First-principles data

| Compound | Symmetry | Case | Method | Remark | Result |
|---|---|---|---|---|---|
| gaseous FeOCl2⁻ | - | sextet, anion of: dichlorooxoiron | ωB97X-D3(BJ) | - | harmonic wave number ν̃ of vibration 1 of 6 in order of increasing energy 104 cm^-1; harmonic wave number ν̃ of vibration 2 of 6 in order of increasing energy 138 cm^-1; harmonic wave number ν̃ of vibration 3 of 6 in order of increasing energy 159 cm^-1; harmonic wave number ν̃ of vibration 4 of 6 in order of increasing energy 317 cm^-1; harmonic wave number ν̃ of vibration 5 of 6 in order of increasing energy 350 cm^-1; harmonic wave number ν̃ of vibration 6 of 6 in order of increasing energy 867 cm^-1 |
| pristine Si(001)(2×1) | - | gain peak (mostly the Si-H stretch of SiH3 bonded to Sn) in the infrared difference spectrum (after less before, reacting groups only, field normal to the surface, 20 cm-1 line width) of the step SiH4(g) → SiH3* + H* (at the two atoms of one dimer (bare Si and bare Sn)), cell area 2.4 nm² | r²SCAN+rVV10 | the product may have lower forms | vibrational frequency in the harmonic approximation 2221 cm^-1 |
| β-Si3N4(0001) with 6.0 NH2/nm² and 6.0 NH/nm² | - | band of the symmetric N-H stretch of weakly hydrogen-bonded NH2 bonded to Si (2 modes per cell) at the reacting site before the step N-H* + SiMe3Cl → N-SiMe3* + HCl, cell area 1.5 nm² | PBEsol | such values missed their lab check in r2SCAN+rVV10 | ω_harm (intensity-weighted mean) 3366 cm^-1 |
| zinc-blende SiGe | F-43m | interstitial H next to interstitial O, an ordered alloy, charge +1, C1 symmetry, local vibrational mode: the 2nd highest of 5 found about its light atoms, a bend or wag of H across its bond to O | PBEsol at r²SCAN's lattice | further local modes may be missing | vibrational wavenumber in the harmonic approximation using a cell with 64 sites and a single k point 1039 cm^-1 |
| α-cristobalite SiO2(101) with 4.9 Si-CH3 per nm² | - | band of the Si-C stretch of CH3 bonded to Si (mixed with the motion of the slab's own bonds; 8 modes per cell), cell area 1.6 nm² | rev-vdW-DF2 | such values missed their lab check in r2SCAN+rVV10; less sure, as it couples to atoms that were held | ω_harm (intensity-weighted mean) 751 cm^-1 |
| gaseous MnOBr2 | - | name: dibromooxomanganese | ωB97X-D3(BJ) | - | harmonic wave number ν̃ of vibration 1 of 6 in order of increasing energy 75 cm^-1; harmonic wave number ν̃ of vibration 2 of 6 in order of increasing energy 102 cm^-1; harmonic wave number ν̃ of vibration 3 of 6 in order of increasing energy 195 cm^-1; harmonic wave number ν̃ of vibration 4 of 6 in order of increasing energy 278 cm^-1; harmonic wave number ν̃ of vibration 5 of 6 in order of increasing energy 417 cm^-1; harmonic wave number ν̃ of vibration 6 of 6 in order of increasing energy 956 cm^-1 |
| 2H-WS2 | P63/mmc | interstitial H next to interstitial H, 2H polytype, at the measured lattice, charge 0, C2h symmetry, local vibrational mode: the highest of 5, mainly a stretch of H-H | PBEsol | - | vibrational frequency in the harmonic approximation 3816 cm^-1 |
| H-passivated Ge(100)-2×1 surface made up of H–Ge–Ge–H dimers | - | gain peak (mostly the symmetric C-H stretch of CH3 bonded to Si) in the infrared difference spectrum (after less before, reacting groups only, field normal to the surface, 20 cm-1 line width) of the step Ge-H* + SiMe3(NMe2) → Ge-SiMe3* + HNMe2, cell area 1.3 nm² | r²SCAN+rVV10 | the product may have lower forms | vibrational frequency in the harmonic approximation 3006 cm^-1 |
| gaseous NiO2 | - | name: nickel dioxide | ωB97X-D3(BJ) | a ground state's spin is unsure | harmonic wave number ν̃ of vibration 1 of 4 in order of increasing energy 115 cm^-1; harmonic wave number ν̃ of vibration 2 of 4 in order of increasing energy 225 cm^-1; harmonic wave number ν̃ of vibration 3 of 4 in order of increasing energy 610 cm^-1; harmonic wave number ν̃ of vibration 4 of 4 in order of increasing energy 631 cm^-1 |
| gaseous Mo(NH2)⁺ | - | quintet, cation of: amidomolybdenum | ωB97X-D3(BJ) | - | harmonic wave number ν̃ of vibration 1 of 6 in order of increasing energy 629 cm^-1; harmonic wave number ν̃ of vibration 2 of 6 in order of increasing energy 709 cm^-1; harmonic wave number ν̃ of vibration 3 of 6 in order of increasing energy 712 cm^-1; harmonic wave number ν̃ of vibration 4 of 6 in order of increasing energy 1561 cm^-1; harmonic wave number ν̃ of vibration 5 of 6 in order of increasing energy 3488 cm^-1; harmonic wave number ν̃ of vibration 6 of 6 in order of increasing energy 3578 cm^-1 |
| gaseous PtF3⁻ | - | singlet, anion of: platinum trifluoride | ωB97X-D3(BJ) | - | harmonic wave number ν̃ of vibration 1 of 6 in order of increasing energy 97 cm^-1; harmonic wave number ν̃ of vibration 2 of 6 in order of increasing energy 194 cm^-1; harmonic wave number ν̃ of vibration 3 of 6 in order of increasing energy 202 cm^-1; harmonic wave number ν̃ of vibration 4 of 6 in order of increasing energy 527 cm^-1; harmonic wave number ν̃ of vibration 5 of 6 in order of increasing energy 541 cm^-1; harmonic wave number ν̃ of vibration 6 of 6 in order of increasing energy 579 cm^-1 |
| hydroxylated w-ZnO(0001) with a bridging OH density of 5.6 nm⁻² | - | band of the bend of OH bonded to three Zn (the lower in wavenumber of 2 such; one mode per cell) at the reacting site before the step O-H* + SiMe3(NMe2) → O-SiMe3* + HNMe2, cell area 1.1 nm² | r²SCAN+rVV10 | such values missed their lab check in r2SCAN+rVV10; the slab has an unscreened polarization field; less sure, as it couples to atoms that were held | vibrational frequency in the harmonic approximation 448 cm^-1; harmonic frequency with H replaced by D 352 cm^-1 |
| α-Al2O3(0001) (hydroxylated, bridging OH: 15.3 nm⁻²) | - | band of the bend of OH bonded to two Al (the lower in wavenumber of 2 such; 2 modes per cell) at the reacting site before the step O-H* + SiH2Cl2 → O-SiH2Cl* + HCl, cell area 1.4 nm² | PBEsol | such values missed their lab check in r2SCAN+rVV10; less sure, as it couples to atoms that were held | ω_harm (intensity-weighted mean) 766 cm^-1 |
| HfSiO4 | I41/amd | vacancy of Hf next to interstitial H, charge -1, C1 symmetry, local vibrational mode: the highest of 3 found about its light atoms, mainly a stretch of O-H | PBEsol at r²SCAN's lattice | further local modes may be missing | vibrational frequency in the harmonic approximation 3308 cm^-1 |
| 4H-SiC | - | C_i–O_i complex, 4H polytype, charge 0, C1 symmetry, local vibrational mode: the 2nd highest of 6 | RPBE at r²SCAN's lattice | - | vibrational frequency in the harmonic approximation 1060 cm^-1 |
| gaseous MoHCl⁻ | - | sextet, anion of: chlorohydridomolybdenum | ωB97X-D3(BJ) | - | harmonic wave number ν̃ of vibration 1 of 4 in order of increasing energy 236 cm^-1; harmonic wave number ν̃ of vibration 2 of 4 in order of increasing energy 240 cm^-1; harmonic wave number ν̃ of vibration 3 of 4 in order of increasing energy 274 cm^-1; harmonic wave number ν̃ of vibration 4 of 4 in order of increasing energy 1474 cm^-1 |
| (-111) facet of monoclinic HfO2 hydroxylated to 2.3 terminal and 2.3 bridging OH sites per nm² | - | loss peak (mostly the O-H stretch of hydrogen-bonded OH bonded to two Hf) in the infrared difference spectrum (after less before, reacting groups only, field normal to the surface, 20 cm-1 line width) of the step OH* + aniline → NHPh* + H2O, cell area 1.3 nm² | r²SCAN+rVV10 | such values missed their lab check in r2SCAN+rVV10; the product may have lower forms | vibrational frequency in the harmonic approximation 3112 cm^-1 |
| gaseous ZrCl2Br⁻ | - | singlet, anion of: bromodichlorozirconium | ωB97X-D3(BJ) | a ground state's spin is unsure | harmonic wave number ν̃ of vibration 1 of 6 in order of increasing energy 38 cm^-1; harmonic wave number ν̃ of vibration 2 of 6 in order of increasing energy 67 cm^-1; harmonic wave number ν̃ of vibration 3 of 6 in order of increasing energy 75 cm^-1; harmonic wave number ν̃ of vibration 4 of 6 in order of increasing energy 223 cm^-1; harmonic wave number ν̃ of vibration 5 of 6 in order of increasing energy 335 cm^-1; harmonic wave number ν̃ of vibration 6 of 6 in order of increasing energy 346 cm^-1 |
| gaseous XeF2 | - | name: xenon difluoride | ωB97X-D3(BJ) | - | harmonic wave number ν̃ of vibration 1 of 4 in order of increasing energy 217 cm^-1; harmonic wave number ν̃ of vibration 2 of 4 in order of increasing energy 220 cm^-1; harmonic wave number ν̃ of vibration 3 of 4 in order of increasing energy 548 cm^-1; harmonic wave number ν̃ of vibration 4 of 4 in order of increasing energy 574 cm^-1 |
| HfZrO4 | Pc, No. 7 | La_Hf–H_i complex, polar orthorhombic phase, Hf and Zr in alternate (001) planes, charge 0, C1 symmetry, local vibrational mode: the highest of 2, mainly a stretch of O-H | PBEsol at r²SCAN's lattice | - | vibrational frequency in the harmonic approximation 3353 cm^-1 |
| fluorite CaF2 | - | O_F–H_i complex, charge 0, C3v symmetry, local vibrational mode: the highest of 2, mainly a stretch of O-H | r2SCAN | - | vibrational frequency in the harmonic approximation 3743 cm^-1; harmonic LVM frequency ω after D-for-H substitution at the defect 2727 cm^-1; harmonic frequency ω with the defect oxygen atom labeled as ¹⁸O instead of ¹⁶O 3730 cm^-1 |
| gaseous BF2I⁻ | - | doublet, anion of: difluoroiodoborane | ωB97X-D3(BJ) | - | harmonic wave number ν̃ of vibration 1 of 6 in order of increasing energy 162 cm^-1; harmonic wave number ν̃ of vibration 2 of 6 in order of increasing energy 197 cm^-1; harmonic wave number ν̃ of vibration 3 of 6 in order of increasing energy 466 cm^-1; harmonic wave number ν̃ of vibration 4 of 6 in order of increasing energy 511 cm^-1; harmonic wave number ν̃ of vibration 5 of 6 in order of increasing energy 1002 cm^-1; harmonic wave number ν̃ of vibration 6 of 6 in order of increasing energy 1152 cm^-1 |
| gaseous RuHF | - | name: fluorohydridoruthenium | ωB97X-D3(BJ) | a ground state's spin is unsure | harmonic wave number ν̃ of vibration 1 of 3 in order of increasing energy 270 cm^-1; harmonic wave number ν̃ of vibration 2 of 3 in order of increasing energy 607 cm^-1; harmonic wave number ν̃ of vibration 3 of 3 in order of increasing energy 1869 cm^-1 |
| gaseous InCl(OH) | - | name: chloro(hydroxo)indium | ωB97X-D3(BJ) | - | harmonic wave number ν̃ of vibration 1 of 6 in order of increasing energy 115 cm^-1; harmonic wave number ν̃ of vibration 2 of 6 in order of increasing energy 283 cm^-1; harmonic wave number ν̃ of vibration 3 of 6 in order of increasing energy 355 cm^-1; harmonic wave number ν̃ of vibration 4 of 6 in order of increasing energy 569 cm^-1; harmonic wave number ν̃ of vibration 5 of 6 in order of increasing energy 768 cm^-1; harmonic wave number ν̃ of vibration 6 of 6 in order of increasing energy 3885 cm^-1 |